{"compound": "wurtzite GaN", "space_group": "P6₃mc", "system": "Ti interstitial (Tiᵢ), charge +2, spin 1, about C3v symmetry, nucleus: Ga with 4 N at 1.93 to 2.00 Å, 3.94 Å from the atom with the most spin, mean of 3 alike", "method": "HSE06", "C_Q(⁶⁹Ga) [MHz]": 15.5, "quadrupolar asymmetry parameter η_Q": 0.13, "net unpaired spin inside the atomic Voronoi polyhedron [electrons]": 0.001, "integrated p spin density inside the atomic PAW sphere [electrons]": -0.001, "integrated d spin density inside the atomic PAW sphere [electrons]": 0.001}
{"compound": "InGaZnO₄", "space_group": "P2/m", "system": "substitutional Se on the O site (SeO), Ga and Zn ordered in rows, charge +3, spin 1/2, on the O site with 1 Ga and 3 In at a mean 2.15 Å, about C1 symmetry, nucleus: Ga with 4 O at 1.81 to 1.93 Å and 1 Se at 2.63 Å, 2.63 Å from the atom with the most spin", "method": "DD-PBE0 on HSE06 geometries", "remark": "this charge is never the stable one; the sign means little, as η is near 1", "C_Q(⁶⁹Ga) [MHz]": 31.0}
{"compound": "monoclinic Ga₂O₃", "system": "vacancy–N defect pair (VGa–NO), charge +3, spin 1/2, on the Ga site with 4 O at a mean 1.84 Å and the O site with 3 Ga at a mean 1.91 Å, about Cs symmetry, nucleus: Ga with 4 O at 1.83 to 1.86 Å, 5.49 Å from the atom with the most spin", "method": "HSE06", "C_Q(⁶⁹Ga) [MHz]": 17.8, "quadrupolar asymmetry parameter η_Q": 0.37, "net unpaired spin inside the atomic Voronoi polyhedron [electrons]": 0.001, "integrated p spin density inside the atomic PAW sphere [electrons]": 0.001}